Simulation summary

GeSe2 (I-42d), (110) surface, 6.4 Å film
functional: DFT-PBE
electron affinity: 4.4 eV

(11-20)-oriented 2H-SZn surface, 3.8 Å thick film
functional: HSE06@PBE
electron affinity: 2.9 eV
measured: SZn (cubic, F-43m): electron affinity 3.9 eV (298 K)